Simulation summary

At the DFT (PBEsol) level, ordered CdS0.5Se0.5 (space group R-3m) (lattice fixed to that of Sn2SSe) (remark: doubtful) shows a N(E) within ~0.2 eV of E_F of 0.155 states/eV per atom. According to DFT (PBEsol), intermetallic NbRuIrCo (space group Pmmm) has a N(E) within ~0.2 eV of E_F of 0.864 states/eV per atom, a mean carrier speed at the Fermi energy of 4.025 10⁵ m/s, an arithmetic mean of the Voigt and Reuss shear moduli of 160.5 GPa, a Young's modulus (Voigt–Reuss–Hill average) of 408.8 GPa, a Poisson's ratio (Hill) of 0.274 and a longitudinal acoustic velocity (polycrystalline average) of 6.143 km/s. According to SCAN, AuSbSe2 (space group P3m1) (remark: doubtful) has a N(E) within ~0.2 eV of E_F of 0.019 states/eV per atom. At the DFT (PBE) level, intermetallic Ru2Rh3Co3 (space group P3m1) (+3% equibiaxial strain in (0001)) shows a N(E) within ~0.2 eV of E_F of 1.266 states/eV per atom, a spin polarization near the Fermi level of -25.02 % and a largest single-site spin moment (m_max) of 1.910 μ_B. At the r2SCAN meta-GGA level, lead zirconium tantalum oxide (Pb2ZrTaO6) (space group P4/mmm) (under 4 GPa) shows a N(E) within ~0.2 eV of E_F of 0.435 states/eV per atom. At the DFT-LDA level, ordered SnSSe0.5Te0.5 (space group P3m1) (+2% equibiaxial strain in (0001)) shows a N(E) within ~0.2 eV of E_F of 0.245 states/eV per atom. At the DFT (PBEsol) level, YbMn2SbBi (space group P3m1) ([0001] axis strained by +1.6%, remaining dimensions unchanged) (remark: doubtful) shows a N(E) within ~0.2 eV of E_F of 0.263 states/eV per atom. According to r2SCAN meta-GGA, magnesium cadmium nickel oxide (MgCd2NiO4) (space group P3m1) has a N(E) within ~0.2 eV of E_F of 0.219 states/eV per atom, a spin polarization near the Fermi level of -88.03 % and a largest single-site spin moment (m_max) of 1.557 μ_B.